First-principles data

Crystal & Symmetry & Case & Theory & Remark & Direct multiphonon capture cross-section at 300 K (electron capture at charge -1) [cm²] \\
\hline
monoclinic HfO2 & P21/c & C on O's site next to a vacancy of O, on the O site with 4 Hf neighbours at a mean 2.20 Å and the O site with 3 Hf neighbours at a mean 2.08 Å, net spin 1 μB at charge -1 and 0 μB at charge -2, in a metastable form at charge -2 & DD-r2SCAN + one-dimensional multiphonon theory with HSE06 coupling & such values missed their lab check badly, and real capture can be far faster & 6.5e-18 \\